With r2SCAN+rVV10, we obtain for the etch step H2O2(g) → H2O (near the surface, with no covalent bond to it) + O (on the site's neighbour Si and a further Si), with the surface's Si-Si and As-Si parted (the first reaction of H2O2 near the Si-Si back bond of (*Si)2(*SiH)SiH; doped with As; As in place of a subsurface Si, two bonds from the site) on Si(100)(2×1) with two H atoms per dimer (one on each Si) (in-plane cell area of 1.18 nm²) (remark: a state is metallic, and so sensitive to the k-mesh) a zero-point energy term ΔZPE in the reaction barrier from the adsorbed state of -0.09 eV, a transition-state ZPVE relative to that of the separated reactants of -0.06 eV and a vibrational zero-point correction to ΔE$_{ads}$ of the unreacted molecule of 0.04 eV.
Calculations on the etch step Br2(g) → Br (on a further Ge) + Br (on the site's own Ge), with the surface's Ge-Ge and Ge-Ge (the named bond) parted, and Ge-H formed (the first reaction of Br2 near the Ge-Ge back bond of (*Ge)3GeH) on Ge(111) surface with each topmost Ge atom bonded to one H atom (in-plane cell area of 1.25 nm²) with r2SCAN+rVV10 yield a zero-point energy term ΔZPE in the reaction barrier from the adsorbed state of -0.04 eV, a transition-state ZPVE relative to that of the separated reactants of -0.04 eV, a vibrational zero-point correction to ΔE$_{ads}$ of the unreacted molecule of -0.01 eV and a ZPE correction to the reaction energy (separated reactants → product) of -0.01 eV.
With r2SCAN+rVV10, we obtain for the reaction Ga-N-H* + SiH2I2 → Ga-N-SiH2I* + HI (next cycle's ligand exchange; following N-H* + GaMe3 → N-GaMe2* + CH4 and then N-GaMe2* + NH3 → N-GaMe(NH2)* + CH4 and then N-GaMe(NH2)* + NH3 → N-Ga(NH2)2* + CH4; the grafted Ga is bonded to one N and one NH2 of the surface) on β-Si$_{3}$N$_{4}$(0001) with NH$_{2}$ at 6.0 × 10¹⁴ cm⁻² and NH at 6.0 × 10¹⁴ cm⁻² (simulation cell of area 1.50 nm²) a vibrational zero-point contribution to the energy barrier from the adsorbed state of -0.02 eV, a vibrational zero-point contribution to the saddle-point energy relative to the reactants at infinite separation of 0.01 eV, a ΔZPE_ads (pre-reaction state) of 0.04 eV and a zero-point energy correction to the reaction energy (separated reactants to separated products) of -0.13 eV.
With r2SCAN+rVV10, we obtain for the reaction Ta-O-H* + TiCl4 → Ta-O-TiCl3* + HCl (next cycle's ligand exchange; following O-H* + TaCl5 → O-TaCl4* + HCl and then O-TaCl4* + H2O → O-TaCl3(OH)* + HCl and then O-TaCl3(OH)* + H2O → O-TaCl2(OH)2* + HCl and then O-TaCl2(OH)2* + H2O → O-TaCl(OH)3* + HCl and then O-TaCl(OH)3* + H2O → O-Ta(OH)4* + HCl; the grafted Ta is bonded to one O and one OH of the surface) on hydroxylated α-cristobalite SiO$_{2}$(101) (single silanols, 4.9 OH/nm²) (simulation cell of area 1.63 nm²) a vibrational zero-point contribution to the energy barrier from the adsorbed state of -0.15 eV, a vibrational zero-point contribution to the saddle-point energy relative to the reactants at infinite separation of -0.11 eV, a ΔZPE_ads (pre-reaction state) of 0.03 eV and a zero-point energy correction to the reaction energy (separated reactants to separated products) of -0.11 eV.